Calculated properties

- O vacancy near the interface of a-Al2O3 on In2O3(001) in the bixbyite (Ia-3) structure, 5.2 angstroms inside the Al2O3 (amorphous) from interface 1: TASK (remark: one site in one model; one charge is only metastable; the defect moves or rebonds away from this site; a lower structure may be missing; the same calculation in HSE06 missed its lab check) transition level above valence band of bixbyite In2O3 (+2/+1) 4.83 eV, transition level above valence band of bixbyite In2O3 (+2/0) 4.26 eV